Simulation summary

LAK on r2SCAN geometries run on amorphous InGaZnO4, Zn atom (bonded to 5 O at 1.93 to 2.22 Å), defect-free, quenched sample 8 (remark: such values missed their lab check; a learned potential made the glass) finished: ⁶⁷Zn C_Q = -25.0 MHz